DFT results

Within PET-MAD-S 1.6 (machine-learned potential), tetragonal Hf$_{2}$MoPd in P4/mmm, no. 123 is found to have a lowest ω$_{opt}$(Γ) (< 0 if imaginary) of 80.09 cm-1.
trigonal Ca$_{2}$YS$_{3}$ in P$\bar{3}$m1, no. 164 was studied in DFT-HSE06, where its lowest ω$_{opt}$(Γ) (< 0 if imaginary) equals 119.8 cm-1.